DFT results

lanthanum nickel boride (La2NiB10) (Pbam, No. 55); r2SCAN; magnitude of e²qQ/h at the Ni site 20.2 MHz; frequency of the uppermost Ni NQR line 11.2 MHz
Ce2PuSb2N2 (C2/m, No. 12); r2SCAN; magnitude of e²qQ/h at the N site 0.227 MHz; frequency of the uppermost N NQR line 0.207 MHz
AlNSeBr3 (P21/c); r2SCAN+rVV10; magnitude of e²qQ/h at the N site 2.58 MHz; frequency of the uppermost N NQR line 2.09 MHz; principal component of the electric field gradient at the selenium site -43.5 ×10²¹ V/m²; (Vxx − Vyy)/Vzz at the Se site 0.86
LaScPt2Ga2 intermetallic (P-3m1, No. 164); r2SCAN; magnitude of e²qQ/h at the Sc site 6.24 MHz; frequency of the uppermost Sc NQR line 1.34 MHz; principal component of the electric field gradient at the gallium site 12.8 ×10²¹ V/m²; (Vxx − Vyy)/Vzz at the Ga site 0.00; magnitude of e²qQ/h at the Ga site 52.8 MHz; frequency of the uppermost Ga NQR line 26.4 MHz
BaNi2Rh intermetallic (Pmmn, No. 59); r2SCAN; magnitude of e²qQ/h at the Ni site 14.8 MHz; frequency of the uppermost Ni NQR line 7.86 MHz; principal component of the electric field gradient at the rhodium site 5.56 ×10²¹ V/m²; (Vxx − Vyy)/Vzz at the Rh site 0.61
La4Cu2ZnMoO12 (C2/m, No. 12); r2SCAN+U; magnitude of e²qQ/h at the Zn site 46.9 MHz; frequency of the uppermost Zn NQR line 12.8 MHz; principal component of the electric field gradient at the molybdenum site -6.52 ×10²¹ V/m²; (Vxx − Vyy)/Vzz at the Mo site 0.58; magnitude of e²qQ/h at the Mo site 3.47 MHz; frequency of the uppermost Mo NQR line 0.983 MHz
Mg5PdIn2 intermetallic (I4/mmm, No. 139); r2SCAN; magnitude of e²qQ/h at the In site 26.8 MHz; frequency of the uppermost In NQR line 4.46 MHz
stannite Cu2MgSnS4; r2SCAN; magnitude of e²qQ/h at the S site 19.7 MHz; frequency of the uppermost S NQR line 9.88 MHz
Hf2MoGa5 (I4/mmm); r2SCAN; magnitude of e²qQ/h at the Mo site 3.82 MHz; frequency of the uppermost Mo NQR line 1.15 MHz
CaSc3(BO3)4 (R32, No. 155); r2SCAN; magnitude of e²qQ/h at the Sc site 10.3 MHz; frequency of the uppermost Sc NQR line 2.15 MHz
HfIn (P4/mmm); r2SCAN; magnitude of e²qQ/h at the In site 262 MHz; frequency of the uppermost In NQR line 43.6 MHz
Cu2AuZn2 intermetallic (C2/m, No. 12); r2SCAN; magnitude of e²qQ/h at the Zn site 5.44 MHz; frequency of the uppermost Zn NQR line 1.51 MHz
Mg2Zn2In intermetallic (Cmmm, No. 65); r2SCAN; magnitude of e²qQ/h at the Zn site 15.1 MHz; frequency of the uppermost Zn NQR line 4.31 MHz; principal component of the electric field gradient at the indium site 7.04 ×10²¹ V/m²; (Vxx − Vyy)/Vzz at the In site 0.82; magnitude of e²qQ/h at the In site 131 MHz; frequency of the uppermost In NQR line 20.7 MHz
C8H8BrNOTe (C2/c); r2SCAN+rVV10; magnitude of e²qQ/h at the Br site 267 MHz; frequency of the uppermost Br NQR line 133 MHz
Ba2H3Cl (P-3m1, No. 164); r2SCAN; magnitude of e²qQ/h at the Cl site 1.10 MHz; frequency of the uppermost Cl NQR line 0.548 MHz
zinc tantalum niobium oxide (ZnTaNbO6) (P-31c, No. 163); r2SCAN; magnitude of e²qQ/h at the Ta site 1119 MHz; frequency of the uppermost Ta NQR line 240 MHz; principal component of the electric field gradient at the niobium site 5.44 ×10²¹ V/m²; (Vxx − Vyy)/Vzz at the Nb site 0.00; magnitude of e²qQ/h at the Nb site 42.1 MHz; frequency of the uppermost Nb NQR line 7.02 MHz